First-principles data

rev-vdW-DF2 gives a bilayer of SnSSe (S-Sn-Se from the bottom) on SnSSe (Se-Sn-S from the bottom) midway between AcB CaB and AcB AbC stacking (sites lettered from the bottom, anions in capitals) (remark: not checked against measurements; sensitive to the choice of valence shells) an energy relative to AcB CaB stacking of 22.86 meV per unit cell and an interlayer distance between facing atomic planes of 3.014 Å.
r2SCAN+rVV10 gives a bilayer of BiTeBr (Te-Bi-Br from the bottom) on BiTeBr (Br-Bi-Te from the bottom) with its upper layer shifted 5/12 of the cell's long diagonal from AcB BcA stacking (sites lettered from the bottom, anions in capitals, AcB CaB is at 1/3) (remark: not checked against measurements) an energy relative to AcB CaB stacking of 13.02 meV per unit cell, an interlayer distance between facing atomic planes of 3.369 Å and a potential step ΔV (upper minus lower vacuum) of -20.2 mV.